DFT results

| Crystal | System | Functional | Remark | Result |
|---|---|---|---|---|
| GeS2 with an amorphous structure | one HF molecule, at one cell's bottleneck, centred 2.71 Å from the nearest atom of the undisturbed glass, closest contact H to S 2.42 Å, at the transition state | r²SCAN+rVV10 | a learned potential made the glass | total Bader charge of the molecule -0.05 e; molecular bond length 0.939 angstrom; maximum displacement d_max of any glass atom 0.38 angstrom; strain energy E_strain of the host glass 0.07 eV |
| amorphous TiO2 | one N2 molecule, at one cell's bottleneck, centred 1.57 Å from the nearest atom of the undisturbed glass, closest contact N to O 2.17 Å, at the transition state | r²SCAN+rVV10 | a learned potential made the glass; bonds of the glass change; the gas only turns or shifts at the saddle; the barrier is only a lower bound for its path; a lower path may be missing | total Bader charge of the molecule -0.17 e; molecular bond length 1.123 angstrom; maximum displacement d_max of any glass atom 1.02 angstrom; strain energy E_strain of the host glass 2.17 eV; locked-in strain energy following removal of the guest species 0.03 eV |
| GeSe with an amorphous structure | one H2O molecule, at one cell's bottleneck, centred 2.62 Å from the nearest atom of the undisturbed glass, closest contact H to Se 2.33 Å, at the transition state | r²SCAN+rVV10 | a learned potential made the glass | total Bader charge of the molecule -0.08 e; maximum bond length in the molecule 0.977 angstrom; maximum displacement d_max of any glass atom 0.46 angstrom; strain energy E_strain of the host glass 0.27 eV |
| Y2O3 with an amorphous structure | one N2 molecule, at one cell's lowest site, centred 2.06 Å from the nearest atom of the undisturbed glass, closest contact N to O 2.49 Å, at rest | r²SCAN+rVV10 | a learned potential made the glass; bonds of the glass change | total Bader charge of the molecule -0.20 e; molecular bond length 1.120 angstrom; maximum displacement d_max of any glass atom 1.02 angstrom; strain energy E_strain of the host glass 0.76 eV |
| As2Se3 with an amorphous structure | one N2 molecule, at one cell's lowest site, centred 2.93 Å from the nearest atom of the undisturbed glass, closest contact N to Se 3.33 Å, at rest | r²SCAN+rVV10 | a learned potential made the glass | total Bader charge of the molecule -0.04 e; molecular bond length 1.113 angstrom; maximum displacement d_max of any glass atom 2.71 angstrom; strain energy E_strain of the host glass 0.11 eV; locked-in strain energy following removal of the guest species 0.07 eV |